Computed values

At the HSE06 level, a Sc–Ca defect pair (Sc_{Ga}–Ca_{Ga}) in Ga1 N1 (charge 0, spin 1/2, about C1 symmetry, nucleus: Ga with 4 N at 1.92 to 1.96 Å, 1.96 Å from the atom with the most spin, the higher in isotropic coupling's size of 2 such) (remark: the isotropic part lacks core polarization) shows a Fermi contact term for ⁶⁹Ga of -96.0 MHz and an axial hyperfine coupling constant b of ⁶⁹Ga (with A∥ = a + 2b) of 1.28 MHz. According to HSE06, an In–Ca defect pair (In_{Ga}–Ca_{Ga}) in beta-Ga2O3 (No. 12) (charge 0, spin 1/2, on the Ga site with 6 O at a mean 2.00 Å and the Ga site with 6 O at a mean 2.00 Å, about C1 symmetry, nucleus: Ga with 6 O at 1.94 to 2.08 Å, 4.39 Å from the atom with the most spin) (remark: the isotropic part lacks core polarization) has a Fermi contact term for ⁶⁹Ga of -8.92 MHz and an axial hyperfine coupling constant b of ⁶⁹Ga (with A∥ = a + 2b) of 0.74 MHz. At the PBEsol on HSE06 geometries level, an Au-for-Ga substitution in Ga1 P1 (charge -1, spin 1/2, about Cs symmetry, nucleus: Ga with 4 P at 2.35 to 2.38 Å, 5.87 Å from the atom with the most spin, mean of 2 alike) (remark: the isotropic part lacks core polarization) shows a Fermi contact term for ⁶⁹Ga of 35.9 MHz and an axial hyperfine coupling constant b of ⁶⁹Ga (with A∥ = a + 2b) of 5.09 MHz. According to r²SCAN on HSE06 geometries, a H–As defect pair (H_{i}–As_{Ga}) in As1 Ga1 (charge 0, spin 1/2, about C3v symmetry, nucleus: Ga with 4 As at 2.45 to 2.46 Å, 6.05 Å from the atom with the most spin, mean of 6 alike) (remark: this charge is never the stable one; the isotropic part lacks core polarization; in a test radical the isotropic part was over 25% off the all-electron value) has a Fermi contact term for ⁶⁹Ga of 37.9 MHz and an axial hyperfine coupling constant b of ⁶⁹Ga (with A∥ = a + 2b) of 1.41 MHz.